Calculated properties

1. hexagonal RhCo (#187): DFT (PBEsol) (remark: doubtful: it includes the strain energy of another functional's geometry) total energy with respect to the CuPt structure type -24.56 meV atom⁻¹
2. TiAl (P-6m2): PET-OMat-S (machine-learned potential) total energy with respect to the CuPt structure type -44.15 meV atom⁻¹